Calculated properties

tetragonal KCaAs(100) slab in P4/nmm, #129, 5.1 Å film by HSE06 → computed smallest direct gap 1.301 eV
rhombohedral MgHfO₃ (magnesium hafnate) in R-3, #148, (10-11)-oriented surface, 13.1 Å film by WC → computed smallest direct gap 4.010 eV
orthorhombic ScTaO₄ (scandium tantalate) in Pmn2₁, #31, (100)-oriented surface, 7.8 Å film by HISS+SOC → computed smallest direct gap 6.807 eV
rhombohedral Na₃LuCl₆(11-20) slab in R-3, #148, 14.0 Å film by HSE06 → computed smallest direct gap 5.972 eV
tetragonal NaMg₂AlS₄(100) slab in I-42m, #121, 15.0 Å film by PBEsol → computed smallest direct gap 2.203 eV
rhombohedral RbLi₂BiCl₆ in R-3, #148 by HISS → computed smallest direct gap 5.183 eV
BiSb3S2Te4 in Pm, sheet, 1 layer by r2SCAN+D3(BJ) → computed smallest direct gap 1.194 eV
trigonal Cd₃ZnS₂Te₂(11-20) slab in P3m1, #156, 6.4 Å film by HSE06 → computed smallest direct gap 2.621 eV
rhombohedral RbLaSe₂(11-20) slab in R-3m, #166, 8.8 Å film by HSE06 → computed smallest direct gap 3.061 eV
orthorhombic SiTe (silicon monotelluride) in Cmc2₁, #36, two-dimensional (2D) nanosheet, 3 layers by HISS+SOC → computed smallest direct gap 1.383 eV
rhombohedral Ga₄BP₅(11-20) slab in R3m, #160, 3.7 Å film by PBEsol → computed smallest direct gap 1.790 eV
Ag2CdI4 in I-42m, (101) surface, 17.0 Å film by HISS → computed smallest direct gap 3.597 eV